nitrogen substituting for oxygen in amorphous Ga2O3 (O site with O–Ga bonds of 1.81, 1.89 and 1.90 Å before defect formation, εF at the CBM, μ = ½E(N2) and ½E(O2)) was studied in r2SCAN (remark: a learned potential made the glass; not checked against measurements, and a related check on crystals missed; one site in one model), where its formation energy of the defect in the +1 charge state equals 5.90 eV and its formation energy of the defect in the -1 charge state equals 3.61 eV. Within RPBE, the Si_Ag–V_Ag center in silver (in the lowest-energy configuration along its migration path) (remark: a rival form or path lies close; the same calculation in PBEsol missed its lab check) is found to have a relaxation volume of -8.7 Å3. the aqueous cleavage of the Si-O bond of Si(CH2SiH3)(OH)2-OSiH3 (a cluster model of a low-k film or a silane's monolayer) by F⁻ (3 extra explicit H2O, [etchant] = 1 M, associative pathway) was studied in r2SCAN-D4/SMD//B3LYP-D4 (remark: this method missed its lab check), where its Gibbs free energy barrier at 25 °C (largest rise from the reactants or any preceding minimum) equals 57.9 kJ/mol and its log₁₀(k_TST/s⁻¹) per bond (25 °C, [etchant] = 1 M) equals 2.7. the aqueous oxidation of the Si-As bond of Si(OH)3-AsH2 (a cluster model of arsenic-doped silicon) by H2O2 (3 additional explicit water molecules, 1 M etchant, stepwise oxidation) was studied in ωB97M-V/SMD//B3LYP-D4 (remark: this method missed its lab check; the change with temperature is unreliable), where its Gibbs free energy barrier at 80 °C (largest rise from the reactants or any preceding minimum) equals 107.8 kJ/mol and its log₁₀(k_TST/s⁻¹) per bond (80 °C, [etchant] = 1 M) equals -3.1. The etch step *WOCl + *Cl → WOCl2(g) (the W is an adatom, and takes Cl from the terrace) on W(110) with 5.3 Cl per nm² on its terrace (1.13 nm² cell) was studied in r2SCAN+rVV10 (remark: not checked against measurements; the open-shell product is less sure), where its overall barrier including desorption (largest rise from any state to a later one) equals 5.55 eV. Within transition-state theory with Eckart tunneling on PBE0-D3(BJ)//ωB97X-D3(BJ), the gas-phase reaction Ru(C2H5)Cp(CO) + SiH(OSiH3)3 → RuH(Si(OSiH3)3)(C2H5)Cp(CO) (second reactant: a molecular model of a hydride; surface modeled: silica) (remark: not checked against measurements) is found to have a common logarithm of the high-pressure limiting rate coefficient in cm³ molecule⁻¹ s⁻¹ at 100 °C of -20.5, a common logarithm of the high-pressure limiting rate coefficient in cm³ molecule⁻¹ s⁻¹ at 200 °C of -19.5, a common logarithm of the high-pressure limiting rate coefficient in cm³ molecule⁻¹ s⁻¹ at 300 °C of -18.8 and a common logarithm of the high-pressure limiting rate coefficient in cm³ molecule⁻¹ s⁻¹ at 400 °C of -18.3. A Zn atom (bonded to 4 O; 2.88 Å from the defect) at interstitial H (charge +1; as a hydroxyl; nearest metals In at 2.6 Å, In at 2.7 Å, In at 2.7 Å, Zn at 2.9 Å and Ga at 3.0 Å) in amorphous 3:1:2 indium-gallium-zinc oxide was studied in HSE06 on r2SCAN geometries (remark: such values missed their lab check; a learned potential made the glass; the structure isn't a minimum in HSE06), where its QCC C_Q for Zn-67 equals 22.4 MHz. ethanethiol on the bare InP(110) surface (undissociated, 0.68 molecules/nm²) was studied in r2SCAN+rVV10, where its net charge of the adsorbed species by Bader partitioning equals 0.09 e and its adsorption-induced vacuum level shift equals -0.47 eV. C_i in β-silicon nitride (charge +1, spin 1/2, about C1 symmetry, nucleus: C with 2 N at 1.36 to 1.50 Å and 1 Si at 1.82 Å, part of the defect and with the most spin) was studied in HSE06, where its principal ¹³C hyperfine coupling constant of smallest magnitude equals 27.6 MHz, its ¹³C hyperfine principal value A2 (intermediate in magnitude) equals 28.9 MHz, its ¹³C hyperfine tensor eigenvalue with the largest absolute value equals 242 MHz and its core contribution to A_iso(¹³C) equals -83.0 MHz. H randomly substituted for C in cubic tantalum carbide (Fm-3m) (C-site fraction 12%, overall site fraction 5.8/100) was studied in PBEsol, where its N(EF) equals 0.29 states/(eV atom). Within transition-state theory on rev-vdW-DF2//r2SCAN+rVV10, the reaction [C6H4N3]* + Mo(CO)6 → [C6H4N3]Mo(CO)5* + CO at a full inhibitor layer of benzotriazole (bound by benzotriazole + OH* → C6H4N3* + H2O; 3.6 per nm²), less one molecule per cell, on a-Al2O3 (7.2 OH/nm²) (1.11 nm² surface unit cell, gas-phase pressure of 10 Pa) (remark: not checked against measurements; an unconfirmed saddle; one patch of a glass that a learned potential made; the slab has a lower form; with estimated vibrations) is found to have an activation energy of the reaction from the adsorbed state, from the local Arrhenius slope at 250 °C of 1.39 eV, a log10[k(250 °C)/s⁻¹] for the adsorbed precursor state reacting of -1.0, a decadic logarithm of the reverse reaction rate constant, k in s⁻¹, at 250 °C of 4.4 and a log10 γ (γ = reaction probability per collision) at 250 °C of -13.5. gaseous Al2(OtBu)2(Me)2Cl2 (from the crystal with space group P21/c, 2 formula units per primitive cell, hypothetical packing copied from the Ga analogue) was studied in rev-vdW-DF2, where its molecular dipole moment equals 0.00 D, its Al-Cl bond length (avg.) equals 2.145 angstrom, its Al-O bond length (avg.) equals 1.846 angstrom and its Al-C bond length (avg.) equals 1.949 angstrom. PF2O* → PF2* + O* on Co(0001) was studied in rev-vdW-DF2 (remark: this method missed its lab check), where its activation energy (Ea) relative to the adsorbed reactant state equals 1.06 eV. Within scalar-relativistic PBE0, an isolated pair of neutral Nb and Ta atoms (lowest electronic state found, head-on collision, by centre-of-mass energy) (remark: not checked against measurements; lacks spin-orbit coupling, which matters here) is found to have a minimum interatomic separation R_min in a collision at 1 eV of 1.707 angstrom, a minimum interatomic separation R_min in a collision at 3 eV of 1.653 angstrom, a minimum interatomic separation R_min in a collision at 10 eV of 1.532 angstrom, a minimum interatomic separation R_min in a collision at 30 eV of 1.368 angstrom and a minimum interatomic separation R_min in a collision at 100 eV of 1.146 angstrom. Within HSE06-D3//r2SCAN+rVV10, hexafluoroacetylacetone (enol) adsorbed on amorphous HfO2 with 6.7 OH per nm² (coverage 0.84 per nm², intact) (remark: not checked against measurements; one small patch, and a learned potential made the glass; at best metastable, as a reacted form is lower in r2SCAN+rVV10; a bond of the surface opens) is found to have an adsorption energy, defined as E(adsorbate/surface) − E(surface) − E(free adsorbate) of -1.21 eV. the gas-phase dissociative electron attachment e⁻ + Rh(MeCp)(C2H4)2 → Rh(C2H4)2 + MeCp⁻ was studied in PBE0-D3(BJ)//ωB97X-D3(BJ) (remark: not checked against measurements), where its reaction threshold energy from thermochemistry at 0 K equals 1.77 eV.